* AgPS3 in C2/m, (110) surface, 17.0 Å film: PBE+D3 CBM depth below vacuum 4.31 eV